Simulation summary

## NbIr [Pmma, #51], cell parameters taken from WIr
DFT-PBE results
near-Fermi-level density of states (DOS, window half-width ≈ 0.2 eV): 0.916 states/eV per atom

## B19 MoPt
DFT-PBE results
near-Fermi-level density of states (DOS, window half-width ≈ 0.2 eV): 0.751 states/eV per atom
⟨v_F⟩: 3.656 10⁵ m/s

## GaAlAs2 [R-3m, #166]
DFT-PBEsol results
near-Fermi-level density of states (DOS, window half-width ≈ 0.2 eV): 0.501 states/eV per atom
⟨v_F⟩: 7.377 10⁵ m/s

## WN [P6_3/mmc, #194]
vdW-DF results
near-Fermi-level density of states (DOS, window half-width ≈ 0.2 eV): 0.747 states/eV per atom
⟨v_F⟩: 3.825 10⁵ m/s

## CoW2 [Fm-3m, #225]
DFT-PBEsol results
near-Fermi-level density of states (DOS, window half-width ≈ 0.2 eV): 1.415 states/eV per atom
⟨v_F⟩: 3.676 10⁵ m/s
directionally averaged bare plasma frequency: 6.727 eV
⟨ρλ⟩ (orientational average): 5.779 10⁻¹⁶ Ω m²

## Ca [Im-3m]
DFT-PBE results
near-Fermi-level density of states (DOS, window half-width ≈ 0.2 eV): 1.540 states/eV per atom
⟨v_F⟩: 3.074 10⁵ m/s
directionally averaged bare plasma frequency: 3.374 eV
⟨ρλ⟩ (orientational average): 14.46 10⁻¹⁶ Ω m²

## RhPtAgAl3 [P4mm], on the lattice of RhPtNiAl3
DFT-PBEsol results
near-Fermi-level density of states (DOS, window half-width ≈ 0.2 eV): 0.356 states/eV per atom
directionally averaged bare plasma frequency: 5.442 eV
unscreened plasma energy in the basal plane: 5.840 eV
Drude plasma frequency for light polarized along c: 4.543 eV
⟨ρλ⟩ (orientational average): 11.46 10⁻¹⁶ Ω m²
basal-plane ρλ: 9.952 10⁻¹⁶ Ω m²

## TaInS2 [P-6m2]
DFT-PBEsol results
near-Fermi-level density of states (DOS, window half-width ≈ 0.2 eV): 0.329 states/eV per atom
⟨v_F⟩: 4.803 10⁵ m/s

## rock salt TaC, ε_biax = +0.8% in the (001) plane
DFT-PBE results
near-Fermi-level density of states (DOS, window half-width ≈ 0.2 eV): 0.327 states/eV per atom
⟨v_F⟩: 9.323 10⁵ m/s
total energy per atom referenced to zero strain: 2.986 meV/atom
average of the two in-plane principal stresses (tension taken as positive): 6.042 GPa

## ZrVB2 [P4/mmm, #123]
DFT-PBEsol results
near-Fermi-level density of states (DOS, window half-width ≈ 0.2 eV): 0.380 states/eV per atom
⟨v_F⟩: 6.164 10⁵ m/s
VRH shear modulus G: 113.1 GPa
E_Hill: 283.4 GPa
C11: 330.7 GPa
C12: 171.4 GPa

## Li2PdGa [F-43m]
DFT (LDA) results
near-Fermi-level density of states (DOS, window half-width ≈ 0.2 eV): 0.350 states/eV per atom
⟨v_F⟩: 8.782 10⁵ m/s

## V3Sn [Pm-3n, #223], cell parameters taken from V3Ge
optB86b-vdW results
near-Fermi-level density of states (DOS, window half-width ≈ 0.2 eV): 1.387 states/eV per atom
maximum site-projected spin moment: 0.000 Bohr magnetons

## antiperovskite CdCNi3
DFT-PBEsol results
near-Fermi-level density of states (DOS, window half-width ≈ 0.2 eV): 0.816 states/eV per atom
directionally averaged bare plasma frequency: 3.444 eV
⟨ρλ⟩ (orientational average): 11.62 10⁻¹⁶ Ω m²

## AgMgPdSn [F-43m, #216]
optB88-vdW results
near-Fermi-level density of states (DOS, window half-width ≈ 0.2 eV): 0.266 states/eV per atom
⟨v_F⟩: 10.21 10⁵ m/s

## RuIrGeV [P4mm]
DFT-PBEsol results
near-Fermi-level density of states (DOS, window half-width ≈ 0.2 eV): 0.840 states/eV per atom
⟨v_F⟩: 3.817 10⁵ m/s
VRH shear modulus G: 86.41 GPa
E_Hill: 233.3 GPa
C11: 444.8 GPa
C12: 126.5 GPa

## MoCoRhCu [I-4m2, #119]
DFT-PBEsol results
near-Fermi-level density of states (DOS, window half-width ≈ 0.2 eV): 0.832 states/eV per atom
⟨v_F⟩: 3.025 10⁵ m/s
VRH shear modulus G: 93.24 GPa
E_Hill: 249.8 GPa
C11: 347.0 GPa
C12: 249.3 GPa